lithium nickel iodide LiNiI4 (No. 10) / r2SCAN (remark: doubtful: it includes the strain energy of another functional's geometry) / ΔH_f: -0.69 eV atom⁻¹
Ga2MnSbO8 (No. 65) / r2SCAN / ΔH_f: -1.75 eV atom⁻¹
Hf3Zr3PtCu intermetallic (No. 146) / PET-OMat-S (machine-learned potential) / ΔH_f: -0.25 eV atom⁻¹
TaPt2Ni (I-4m2) / rev-vdW-DF2 / ΔH_f: -0.61 eV atom⁻¹
TaLi5Zn4 intermetallic (No. 123) / MACE-MPA-0 (machine-learned potential) / ΔH_f: -0.02 eV atom⁻¹
BaMg2Ag3 intermetallic (No. 123) / PET-OMat-S (machine-learned potential) / ΔH_f: -0.18 eV atom⁻¹
potassium lithium aluminum hydride K2LiAlH6 (No. 225) / LAK / ΔH_f: -0.39 eV atom⁻¹
hafnium cobalt telluride Hf6CoTe2 (No. 189) / HSE06 (remark: doubtful: it includes the strain energy of another functional's geometry) / ΔH_f: -0.45 eV atom⁻¹
KFeF6 (R-3) / r2SCAN / ΔH_f: -2.34 eV atom⁻¹
orthorhombic PbCsBr3 / PBEsol / ΔH_f: -1.43 eV atom⁻¹
rubidium scandium bismuth sulfide Rb2Sc2Bi2S (No. 139) / HSE06 (remark: doubtful: it includes the strain energy of another functional's geometry) / ΔH_f: -1.10 eV atom⁻¹
HfNbCSn (No. 164) / SOGGA / ΔH_f: -0.73 eV atom⁻¹
Mn2Co3Zn intermetallic (No. 164) / PBEsol / ΔH_f: 0.00 eV atom⁻¹
niobium hafnium platinum sulfide NbHfPt2S8 (No. 12) / r²SCAN+rVV10 / ΔH_f: -1.02 eV atom⁻¹
titanium zirconium bismuth phosphide Ti3ZrBi2P2 (No. 156) / PBEsol / ΔH_f: -0.90 eV atom⁻¹
MnFe2PtCo2 intermetallic (No. 65) / PET-OMat-S (machine-learned potential) / ΔH_f: -0.09 eV atom⁻¹